compound & case & functional & remark & lower bound on log10(r$_{uptake}$ on Ru(0001) / r$_{uptake}$ on SiOCH) at 250 °C & lower bound on log10(r$_{uptake}$ on Ru(0001) / r$_{uptake}$ on SiOCH) at 350 °C & upper limit of log10(R_Ru(0001)/R_SiOCH) for uptake at 250 °C & upper limit of log10(R_Ru(0001)/R_SiOCH) for uptake at 350 °C \\
\hline
pristine Ru(0001) against a methylated amorphous SiO$_2$ model of SiOCH bearing 2.8 Si-CH$_3$ and 1.4 OH groups per nm² & initial uptake of tricarbonyl(trimethylenemethane)ruthenium after the inhibitor 3-hexyne (100 Pa; a full layer wherever it stays), precursor partial pressure 10 Pa & transition-state theory on rev-vdW-DF2//r²SCAN+rVV10 (no better than guessing on published processes) & this method missed its lab check on sticking probabilities; first steps on ideal surfaces, not a film's selectivity; one patch of a glass that a learned potential made; the limits are for a further step that takes 1 s or no time; the slab may have a lower form; this approach missed its lab check on selectivity; uptake on Ru(0001) is rough; uptake on SiOCH may be too low & -11.5 & -9.7 & -9.1 & -5.6 \\